First-principles data

With DD-PBE0 on HSE06 geometries, we obtain for interstitial H in zinc-blende GaP (F-43m) (charge 0, spin 1/2, about C3v symmetry, nucleus: P with 4 Ga at 2.36 to 2.37 Å, 2.37 Å from the atom with the most spin, mean of 3 alike) (remark: this charge is never the stable one; the isotropic part lacks core polarization) an A$_{iso}$(³¹P) of 72.2 MHz and an anisotropic part of the ³¹P hyperfine tensor, (A∥ − a$_{iso}$)/2 of 11.7 MHz.

With r2SCAN on HSE06 geometries, we obtain for the v$_{\mathrm{In}}$–v$_{\mathrm{P}}$ complex in InP (charge +1, spin 1/2, about Cs symmetry, nucleus: P with 4 In at 2.56 Å, 4.09 Å from the atom with the most spin, mean of 2 alike) (remark: the isotropic part lacks core polarization) an A$_{iso}$(³¹P) of 33.0 MHz and an anisotropic part of the ³¹P hyperfine tensor, (A∥ − a$_{iso}$)/2 of 17.3 MHz.

Calculations on P$_{\mathrm{N}}$ in beta-Si$_{3}$N$_{4}$ (P6$_{3}$/m) (charge +1, spin 1/2, on the N site with 3 Si at a mean 1.73 Å, about C3h symmetry, nucleus: P with 3 Si at 2.12 to 2.13 Å, part of the defect and with the most spin) with DD-PBE0 on HSE06 geometries (remark: this charge is never the stable one; the isotropic part lacks core polarization) yield an A$_{iso}$(³¹P) of 252 MHz and an anisotropic part of the ³¹P hyperfine tensor, (A∥ − a$_{iso}$)/2 of 265 MHz.